Computed values

Within DFT (r2SCAN), Ba2TiO4 (dibarium titanate) (space group I4/mmm) is found to have a magnetic moment per atom of 0.0 μ_B/atom.